Simulation summary

Tl<sub>2</sub>HgSiSe<sub>4</sub> (I-42m)
functional: r²SCAN and r²SCAN+rVV10
n<sub>o</sub>: 2.874
refractive index for polarisation parallel to the c-axis: 3.064

CaLaMgNbO6 (Cm)
functional: r2SCAN
n<sub>b</sub>: 2.074
refractive index with the optical electric field at polar angle 70° from the z-axis and azimuthal angle 0° from the x-axis: 2.081
refractive index with the optical electric field at polar angle 20° from the z-axis and azimuthal angle 180° from the x-axis: 2.113